Formula, Case, Functional, Remark, Result
dissociation of adsorbed CH3C(C)CH3 into adsorbed CH3C(C)CH2 and H on Mo(110), -, RPBE//rev-vdW-DF2, not checked against measurements, reaction energy with each species adsorbed separately -0.48 eV
the reaction Ir(CH2CHCH2)3(g) + AlH(CH3)2(g) → IrAl(s) + 11/2 C2H4(g), -, ωB97M-V with measured sublimation enthalpies and rev-vdW-DF2's formation energy of the solid, this method missed its lab check, Δ_rH(298 K) -1.34 eV
otherwise H-passivated (110) surface of Si, "band of the bend of H bonded to two Si (one mode per cell) at the reacting site after the step SiH2Cl* → SiH* + HCl(g) (at two bonded surface atoms (Si-SiH2Cl and Si-H)), simulation cell of 1.3 nm²", rev-vdW-DF2, not checked against measurements; the product may have lower forms, IR intensity per cell with the field normal to the surface 1.8 km/mol
the gas-phase dissociation HfMe2⁻ → HfMe + CH3⁻, -, ωB97M-V//ωB97X-D3(BJ), not checked against measurements, energy of dissociation at 0 K 3.29 eV
the gas-phase reaction CBr2 → CBr + Br, -, a collision-limit estimate on CCSD(T)//PBE0-D3(BJ), not checked against measurements, "log10(k∞,max/s⁻¹) at 200 °C -12.4; log10(k∞,max/s⁻¹) at 300 °C -7.5; log10(k∞,max/s⁻¹) at 400 °C -4.0"
amorphous-phase InGaZnO4, "O atom (bonded to 2 Ga and 1 Zn; 3.01 Å from the defect) at an O vacancy (charge 0; the missing O was bonded to 2 Ga and 1 Zn; nearest metals Ga at 1.6 Å, Ga at 1.6 Å, Zn at 2.0 Å, Zn at 3.8 Å and In at 3.8 Å)", HSE06 on r2SCAN geometries, such values missed their lab check; a learned potential made the glass, NQCC C_Q for ¹⁷O 4.23 MHz
polar orthorhombic (Pca21) HfO2 with Ca on 3.12% of the cation sites and compensating vacancies on 1.56% of the O sites, "(111) film at +3% biaxial strain, one quasi-random Hf31CaO63 cell, uniform polarization reversal with oxygen crossing the cation planes, through Pbcm", HSE06 on r2SCAN+rVV10 geometries, -, calculated VBM–CBM gap (at the transition state) 5.11 eV
Mn solute atom at the [001] symmetric tilt Σ5 (310) grain boundary in face-centred cubic Rh, 1 solute atom per 0.91 nm², DFT (PBEsol), only its sign in r2SCAN was checked against measurements, "change in ideal work of separation per segregant atom, Rice-Wang thermodynamic model, segregant at its most favourable site on either fracture surface (negative if embrittling) -0.37 eV"